r2SCAN meta-GGA gives ZnAuAgMgCa [C222₁] a mean interatomic distance between silver and its 5 nearest neighbouring atoms of 2.712 Å.